Calculated properties

Crystal; Symmetry; System; Theory; Remark; Result; observed
YLuCu2Te4; #10; -; DFT-r2SCAN; -; "density 6.721 g/cm³; mean distance to the nearest neighbour 2.709 Å; lattice constant a 6.909 Å; lattice constant b 4.314 Å; lattice constant c 7.479 Å; β of the conventional cell 92.37 °"; -
SrPdH6; #166; -; DFT-HSE06; -; "density 3.999 g/cm³; mean distance to the nearest neighbour 1.746 Å; lattice constant a 4.832 Å; lattice constant c 12.33 Å; mean distance from the Pd site to its 6 nearest neighbours 1.613 Å"; -
NiAgAu2In2; #156; -; DFT-r2SCAN; -; "density 12.29 g/cm³; mean distance to the nearest neighbour 2.714 Å; lattice constant a 4.588 Å; lattice constant c 5.856 Å; mean distance from the Au site to its 14 nearest neighbours 3.063 Å"; -
Fr3CuAg2Bi2; #12; -; DFT-HSE06; -; "density 6.949 g/cm³; mean distance to the nearest neighbour 3.205 Å; lattice constant a 12.03 Å; lattice constant b 6.924 Å; lattice constant c 8.909 Å; β of the conventional cell 118.4 °"; -
CoAu3C6N6; #162; -; DFT-r2SCAN; doubtful: two programs disagree under PBEsol; "density 4.524 g/cm³; lattice constant a 6.991 Å; lattice constant c 6.989 Å; mean distance from the Au site to its 2 nearest neighbours 1.954 Å"; -
K2AgMnBr6; #12; AFM, alternating (010) planes; DFT-r2SCAN; -; "density 3.979 g/cm³; mean distance to the nearest neighbour 2.678 Å"; -
MnNi2Co3; #12; -; DFT-PBEsol; -; "density 9.206 g/cm³; mean distance to the nearest neighbour 2.440 Å; lattice constant a 7.838 Å; lattice constant b 3.449 Å; lattice constant c 4.931 Å; β of the conventional cell 109.1 °"; -
SnMo3S2Se6; #187; -; r2SCAN+D3(BJ); -; "density 6.252 g/cm³; mean distance to the nearest neighbour 2.546 Å; lattice constant a 3.340 Å; lattice constant c 25.97 Å; mean distance from the Sn site to its 6 nearest neighbours 2.705 Å"; -
Ag2Cu2Zn; #166; -; DFT-r2SCAN; -; "density 9.423 g/cm³; mean distance to the nearest neighbour 2.623 Å; lattice constant a 2.759 Å; lattice constant c 32.74 Å; mean distance from the Ag site to its 12 nearest neighbours 2.801 Å"; -
CuHg2GaSe3S; #8; -; DFT-r2SCAN; -; "density 6.770 g/cm³; mean distance to the nearest neighbour 2.421 Å; lattice constant a 8.119 Å; lattice constant b 8.177 Å; lattice constant c 7.180 Å; β of the conventional cell 124.2 °"; -
Cs2RbIrO6; #225; -; DFT-PBEsol; -; "density 5.604 g/cm³; mean distance to the nearest neighbour 2.218 Å; lattice constant a 9.118 Å; mean distance from the Rb site to its 6 nearest neighbours 2.706 Å"; -
Nb3VS8; #187; -; r2SCAN+D3(BJ); -; "density 4.285 g/cm³; mean distance to the nearest neighbour 2.449 Å; lattice constant a 3.306 Å; lattice constant c 24.00 Å; mean distance from the S site to its 3 nearest neighbours 2.450 Å"; -
CoAg6Cu5; #71; -; DFT-r2SCAN; -; "density 9.788 g/cm³; mean distance to the nearest neighbour 2.699 Å; lattice constant a 3.951 Å; lattice constant b 7.425 Å; lattice constant c 11.84 Å; mean distance from the Ag site to its 12 nearest neighbours 2.738 Å"; -
Pd4FeNi4; #139; -; DFT-r2SCAN; -; "density 10.36 g/cm³; mean distance to the nearest neighbour 2.510 Å; lattice constant a 7.832 Å; lattice constant c 3.746 Å; mean distance from the Fe site to its 12 nearest neighbours 2.557 Å"; -
MgCd2Sc6Pb3; C2/m; -; DFT-r2SCAN; -; "density 6.921 g/cm³; mean distance to the nearest neighbour 3.117 Å; lattice constant a 10.75 Å; lattice constant b 6.542 Å; lattice constant c 7.807 Å; β of the conventional cell 94.59 °"; -
Mn2CuAu3; #65; -; DFT-PBEsol; -; "density 14.02 g/cm³; mean distance to the nearest neighbour 2.727 Å; lattice constant a 4.041 Å; lattice constant b 12.15 Å; lattice constant c 3.687 Å; mean distance from the Cu site to its 12 nearest neighbours 2.778 Å"; -
zinc sulphide; #194; -; DFT-PBEsol; -; "density 4.214 g/cm³; mean distance to the nearest neighbour 2.280 Å; lattice constant a 3.949 Å; lattice constant c 5.685 Å; mean distance from the S site to its 3 nearest neighbours 2.280 Å"; ZnS (phase not stated): density 4 g/cm³
Sc3AgZn2; #164; -; DFT-r2SCAN; -; "density 5.424 g/cm³; mean distance to the nearest neighbour 2.890 Å; lattice constant a 4.759 Å; lattice constant c 5.829 Å; mean distance from the Ag site to its 8 nearest neighbours 2.923 Å"; -
Nb2Co4Si3; #164; -; DFT-PBEsol; -; "density 7.467 g/cm³; mean distance to the nearest neighbour 2.367 Å; lattice constant a 3.967 Å; lattice constant c 8.253 Å; mean distance from the Si site to its 14 nearest neighbours 2.732 Å"; -
AlNb2Mo; #123; -; DFT-r2SCAN; -; "density 7.622 g/cm³; mean distance to the nearest neighbour 2.790 Å; lattice constant a 3.328 Å; lattice constant c 6.073 Å; shortest distance from Mo to another atom 2.780 Å"; -
NaBrF6; R-3m; -; DFT-PBEsol; -; "density 3.270 g/cm³; mean distance to the nearest neighbour 1.991 Å; lattice constant a 7.447 Å; lattice constant c 6.879 Å; mean distance from the Na site to its 12 nearest neighbours 2.773 Å"; -
Ni2Se3S; C2/m; C2/m order with 33% unlike pairs; r2SCAN+D3(BJ); -; "density 6.200 g/cm³; mean distance to the nearest neighbour 2.325 Å; lattice constant a 11.52 Å; lattice constant b 3.496 Å; lattice constant c 11.51 Å; β of the conventional cell 116.7 °"; -
double perovskite La2CoPtO6; -; AFM, alternating (001) planes; DFT-PBEsol; -; "density 8.500 g/cm³; mean distance to the nearest neighbour 2.097 Å"; -
Pd3Ag2Bi; #65; -; DFT-r2SCAN; -; "density 11.86 g/cm³; mean distance to the nearest neighbour 2.818 Å; lattice constant a 4.247 Å; lattice constant b 12.59 Å; lattice constant c 3.897 Å; mean distance from the Bi site to its 12 nearest neighbours 2.934 Å"; -
MoGeO4; #47; -; DFT-r2SCAN; -; "density 6.168 g/cm³; mean distance to the nearest neighbour 1.911 Å"; -
CoPd5Si3; #119; -; DFT-PBEsol; -; "density 8.612 g/cm³; mean distance to the nearest neighbour 2.393 Å; lattice constant a 3.947 Å; lattice constant c 16.72 Å; mean distance from the Pd site to its first shell of neighbours 2.629 Å"; -
TiSnPt10P2; #139; -; DFT-r2SCAN; -; "density 16.60 g/cm³; mean distance to the nearest neighbour 2.548 Å; lattice constant a 5.600 Å; lattice constant c 13.91 Å; mean distance from the Sn site to its 12 nearest neighbours 2.844 Å"; -
SrHfSn2O6; #216; -; DFT-HSE06; -; "density 7.306 g/cm³; mean distance to the nearest neighbour 2.205 Å; lattice constant a 8.169 Å; mean distance from the Sn site to its first shell of neighbours 2.602 Å"; -
FeNi3; #139; -; DFT-r2SCAN; -; "density 8.883 g/cm³; mean distance to the nearest neighbour 2.483 Å; lattice constant a 3.515 Å; lattice constant c 7.019 Å; mean distance from the Ni site to its 12 nearest neighbours 2.484 Å"; -
ZnRhTe; #216; +2.4% (110) biaxial strain; DFT-r2SCAN; -; "density 8.446 g/cm³; mean distance to the nearest neighbour 2.650 Å; shortest distance from Rh to its first shell of neighbours 2.647 Å; longest distance from Rh to its first shell of neighbours 2.685 Å; strain normal to the (110) plane -3.626 %"; -
Sr2ZnO2Cl2; #12; -; r2SCAN+rVV10; -; "density 4.064 g/cm³; mean distance to the nearest neighbour 2.320 Å; lattice constant a 11.38 Å; lattice constant b 3.903 Å; lattice constant c 7.419 Å; β of the conventional cell 121.6 °"; -
PbSnZn2S4; #160; -; DFT-PBEsol; -; "density 6.097 g/cm³; mean distance to the nearest neighbour 2.664 Å; lattice constant a 3.798 Å; lattice constant c 38.26 Å; mean distance from the S site to its 6 nearest neighbours 2.719 Å"; -